intermetallic CuAgIn4Sn4 [Amm2]
functional: HSE06
remark: doubtful: the cell and its end members may not have kept one structure
energy of mixing from AgIn2Sn2 and CuIn2Sn2 in the Fmm2 structure: 9.843 meV/atom